Simulation summary

Within ωB97M-V//ωB97X-D3(BJ), the dissociative attachment process e + MoCl2Br3 → Br⁻ + MoCl2Br2 in the gas phase (remark: not checked against measurements) is found to have a thermodynamic energy threshold E_thr at 0 K of -2.26 eV. Within optB88-vdW//rev-vdW-DF2, the reaction cyclo[C(CH2CH3)CH(O)CHCHCHCH]* → PhEt* + O* on Ru(10-15) (PhEt: ethylbenzene) (remark: not checked against measurements) is found to have a ΔEr (each adsorbed species calculated separately) of -1.44 eV.